DFT results

- BaCaInN in Cmcm: HSE06 hybrid DFT computed energy gap 0.00 eV
- intermetallic La₃Mg₄In₄ in Immm: r2SCAN meta-GGA bare plasma frequency ωpl 2.41 eV, rms Fermi velocity ⟨v_F²⟩^(1/2) 4.44 ×10⁵ m/s, interconnect figure of merit ρλ 40.2 ×10⁻¹⁶ Ω m², minimum unscreened plasma frequency 1.67 eV, maximum plasma frequency 2.98 eV, electrical resistivity times electron mean free path (ρ·λ) for transport along the best axis 26.8 ×10⁻¹⁶ Ω m²
- copper hafnium telluride Cu₃HfTe₄ in P4̄3m: r²SCAN+rVV10 Te 5p orbital occupancy per atom 4.5, EF-referenced center of mass of the occupied Te 5p partial DOS -2.54 eV
- gadolinium manganese germanide GdMn₂Ge₂ in I4/mmm: r2SCAN meta-GGA bare plasma frequency ωpl 2.32 eV, rms Fermi velocity ⟨v_F²⟩^(1/2) 2.75 ×10⁵ m/s, interconnect figure of merit ρλ 26.7 ×10⁻¹⁶ Ω m², minimum unscreened plasma frequency 2.05 eV, maximum plasma frequency 2.45 eV, electrical resistivity times electron mean free path (ρ·λ) for transport along the best axis 23.5 ×10⁻¹⁶ Ω m²
- MgHf2In in P4/mmm: r2SCAN meta-GGA (remark: metallic, and in good metals electrons carry most of the heat) B/G 1.90, longitudinal speed of sound 4.01 km/s, shear-wave speed cs 2.23 km/s, average sound speed v_avg 2.49 km/s, θD 267 K, glass limit of κ_lat 0.62 W/m-K
- strontium calcium yttrium telluride Sr₂CaYTe₄ in P2/m: r²SCAN+rVV10 shortest Y–Te bond length 3.12 angstrom, shortest Ca–Te bond length 3.16 angstrom, shortest Sr–Te bond length 3.27 angstrom
- Ba₃H₅I in Cmcm: r2SCAN meta-GGA ΔHf -0.91 eV per atom
- RhGeTe4 in C2/m: r²SCAN+rVV10 C46 -18.4 GPa